formula; symmetry; system; theory; remark; result
boron arsenide (BAs); F-43m, cubic; cleavage fracture on (111) planes, fracture surfaces ending in B and As layers respectively, originally 2.07 Å apart; r2SCAN; may depend on the slab's thickness; maximum local magnetic moment at large rigid separation 0.33 Bohr magnetons
cobalt (Co); P6_3/mmc, hexagonal; freestanding 2.98 nm (10-10) film, 28 atomic layers, Co termination top and bottom, bulk-truncated d_12 = 0.71 Å; RPBE on rescaled PBEsol geometries; a lower magnetic state may have been missed; "max. site magnetic moment 1.82 Bohr magnetons; min. on-site moment μ_min (negative if antiparallel to μ_max) 1.65 Bohr magnetons; net total of the atom-resolved magnetic moments (28-atom cell) 46.84 Bohr magnetons"
metallic rhodium (Rh); Fm-3m, cubic; (111) cleavage with B occupying interstitial sites on the fracture plane, B areal density 4.0 nm⁻², i.e. 1 per 4 in-plane primitive cells, uncharged cell, interlayer spacing 2.19 Å at the cut; r2SCAN; r2SCAN probably overstates the clean faces' magnetism; "maximum local magnetic moment at a rigid opening of 1.4 Å 0.48 Bohr magnetons; maximum local magnetic moment at a rigid opening of 2.2 Å 0.55 Bohr magnetons; maximum local magnetic moment at large rigid separation 0.56 Bohr magnetons"
titanium mononitride (TiN); Fm-3m, cubic; freestanding nanowire (growth direction [110], diameter 1.84 nm), Ti42N42 per period, 84 atoms in total; r2SCAN; magnetic here, unlike the bulk, perhaps spuriously; "max. site magnetic moment 0.57 Bohr magnetons; min. on-site moment μ_min (negative if antiparallel to μ_max) -0.51 Bohr magnetons; net total of the atom-resolved magnetic moments (84-atom cell) 0.31 Bohr magnetons"
tantalum phosphide (TaP); I4_1md, tetragonal; freestanding 1.83 nm (100) film, thickness of 11 atomic planes; r2SCAN; "magnetic here, unlike the bulk, perhaps spuriously; functionals differ widely on its moments"; "max. site magnetic moment 0.29 Bohr magnetons; min. on-site moment μ_min (negative if antiparallel to μ_max) -0.05 Bohr magnetons; net total of the atom-resolved magnetic moments (44-atom cell) 0.56 Bohr magnetons"